Computed values

Compound, Space group, Case, Theory, Remark, Cell volume per atom [Å³/atom]
SnCe2LaO, "P4/mmm, #123", -, hybrid DFT (HSE06), doubtful, 25.1
Ag3Cu2NiSn2, R3m, -, DFT (LDA), -, 15.5
MnK2Cl4Br2, "I4/mmm, #139", -, DFT-PBEsol, -, 26.1
iridium(VI) oxide, "R-3c, #167", -2% biaxial strain in the (11-20) plane, DFT (r2SCAN), -, 10.4